First-principles data

We ran r²SCAN+rVV10 with HSE06 band edges on the cubic Ca3SnO(110)/NaCl-type LiI(110) interface, lattice match 2 and found that its valence-band offset (Ca3SnO minus LiI) is 4.73 eV and its conduction-band offset (Ca3SnO minus LiI) is 0.00486 eV.
We ran r²SCAN+rVV10 with HSE06 band edges on the orthorhombic Bi2S3(100)/monoclinic Bi2In4S9(001) interface and found that its valence-band offset (Bi2S3 minus Bi2In4S9) is -0.0230 eV and its conduction-band offset (Bi2S3 minus Bi2In4S9) is -0.702 eV.
We ran r²SCAN+rVV10 with HSE06 band edges on F-43m InSb(110) on P213 OsSi(110) and found that its valence-band offset (InSb minus OsSi) is -0.600 eV and its conduction-band offset (InSb minus OsSi) is -1.31 eV.
When the TiO2(100) (P4_2/mnm)/antiferroelectric PbZrO3(011) interface is calculated with r²SCAN+rVV10 with HSE06 band edges, the valence-band offset (TiO2 minus PbZrO3) is -0.863 eV and the conduction-band offset (TiO2 minus PbZrO3) is -1.02 eV.
We ran r²SCAN+rVV10 with HSE06 band edges on P42/nmc ZrO2(101) on Pmn21 Cu2MgSiS4(010), fit 2 and found that its valence-band offset (ZrO2 minus Cu2MgSiS4) is -2.80 eV and its conduction-band offset (ZrO2 minus Cu2MgSiS4) is -0.217 eV.
We ran r²SCAN+rVV10 with HSE06 band edges on the monoclinic YNbO4(010)/monoclinic YTaO4(010) interface and found that its valence-band offset (YNbO4 minus YTaO4) is -0.0184 eV and its conduction-band offset (YNbO4 minus YTaO4) is -0.467 eV.
We ran r²SCAN+rVV10 with HSE06 band edges on the rhombohedral KLaS2(10-14)/cubic antiperovskite Sr3BiN(110) interface and found that its valence-band offset (KLaS2 minus Sr3BiN) is -2.68 eV and its conduction-band offset (KLaS2 minus Sr3BiN) is 0.0397 eV.
When the tetragonal NdOBr(001)/cubic BaSnO3(100) interface, lattice match 2 is calculated with r²SCAN+rVV10 with HSE06 band edges (remark: 4f levels left out), the valence-band offset (NdOBr minus BaSnO3) is -1.27 eV and the conduction-band offset (NdOBr minus BaSnO3) is 1.65 eV.
When the tetragonal MnF2(100)/cubic BaSnO3(110) interface is calculated with r²SCAN+rVV10 with HSE06 band edges, the valence-band offset (MnF2 minus BaSnO3) is 0.703 eV and the conduction-band offset (MnF2 minus BaSnO3) is 2.94 eV.
We ran r²SCAN+rVV10 with HSE06 band edges on the hexagonal MgTe(11-20)/cubic LaAlO3(100) interface and found that its valence-band offset (MgTe minus LaAlO3) is 3.24 eV and its conduction-band offset (MgTe minus LaAlO3) is 1.49 eV.
When Pnma CaTiO3(010) on Fd-3m MgIn2S4(100) is calculated with r²SCAN+rVV10 with HSE06 band edges, the valence-band offset (CaTiO3 minus MgIn2S4) is -1.21 eV and the conduction-band offset (CaTiO3 minus MgIn2S4) is -0.0139 eV.
We ran r²SCAN+rVV10 with HSE06 band edges on the calcium ferrite-type SrIn2O4(001)/α-Li2O(111) interface, lattice match 2 and found that its valence-band offset (SrIn2O4 minus Li2O) is -1.27 eV and its conduction-band offset (SrIn2O4 minus Li2O) is -4.45 eV.
When the zircon-type HfSiO4(101)/stannite-type Ag2ZnSnS4(103) interface is calculated with r²SCAN+rVV10 with HSE06 band edges, the valence-band offset (HfSiO4 minus Ag2ZnSnS4) is -1.90 eV and the conduction-band offset (HfSiO4 minus Ag2ZnSnS4) is 4.06 eV.
We ran r²SCAN+rVV10 with HSE06 band edges on the tetragonal Ba2SnO4(001)/tetragonal BiOF(001) interface and found that its valence-band offset (Ba2SnO4 minus BiOF) is 2.09 eV and its conduction-band offset (Ba2SnO4 minus BiOF) is 2.31 eV.
We ran r²SCAN+rVV10 with HSE06 band edges on the half-Heusler YPtSb(110)/half-Heusler ThNiSn(110) interface and found that its valence-band offset (YPtSb minus ThNiSn) is 0.510 eV and its conduction-band offset (YPtSb minus ThNiSn) is 0.921 eV.
When Cm InGa3N4(010) [wurtzite (11-20)] on I4/mmm Sr4As2O(001) is calculated with r²SCAN+rVV10 with HSE06 band edges, the valence-band offset (InGa3N4 minus Sr4As2O) is -1.33 eV and the conduction-band offset (InGa3N4 minus Sr4As2O) is -0.895 eV.